Calculated properties

At the r²SCAN level, potassium lanthanum fluoride (space group P4/mmm) shows an orientationally averaged coefficient of linear thermal expansion αL at 300 K from fully quasiharmonic r²SCAN calculations of 23.4 ppm/°C and a r²SCAN percentage of the remaining modes' thermal expansion offset at 300 K by modes that stiffen with increasing volume of 0.0 %.